Computed values

Pt₃Sc₂Mg₂ [R3̄m] by r²SCAN => V/N 18.5 A^3/atom
TiCuInCl₆ [P312], (0001) plane strained biaxially by -1.5% by PET-OMAD-S (machine-learned potential) => V/N 25.2 A^3/atom
Co₃AlRu₃ [R3m], uniaxial strain ε = -2.4% along [0001] by r²SCAN (remark: not the ground state; doubtful) => V/N 12.7 A^3/atom
Y₂Ti₆N [P3̄m1] by r²SCAN => V/N 18.9 A^3/atom
TaZr₅Ge₄ [P4/m], (001) plane strained biaxially by -1% by GGA-PBEsol => V/N 18.2 A^3/atom
HfZr3O8 [P1] by MACE-MPA-0 (machine-learned potential) => V/N 11.7 A^3/atom
ScHf₂N [P6₃/mmc], (101̄0) plane strained biaxially by +3% by GGA-PBEsol => V/N 17.9 A^3/atom
SnSSe [Ima2] by optB88-vdW => V/N 31.2 A^3/atom
AlGa₂In₂Sb₅ [C222₁] by r²SCAN => V/N 31.4 A^3/atom
CrMnCa₂F₁₀ [P1̄], under 6 GPa pressure by SevenNet-l3i5+D3(BJ) (machine-learned potential) => V/N 12.3 A^3/atom
CrLiCs₂H₆ [P3̄m1], collinear AFM, moments changing sign from one (101̄1) plane to the next by r²SCAN => V/N 16.9 A^3/atom
ZnMgO₂ [P3m1] by GGA-PBEsol => V/N 11.9 A^3/atom
TaRb₃Te₄ [I4̄3m] by SCAN => V/N 42.8 A^3/atom
RuPbO₃ [Pnma], under 8 GPa pressure by GGA-PBEsol => V/N 11.6 A^3/atom
Al₁₆RhCuRu₆ [C2/m] by GGA-PBEsol => V/N 13.8 A^3/atom
Cd₂Mg₂CsAs₃ [P4mm] by HSE => V/N 27.7 A^3/atom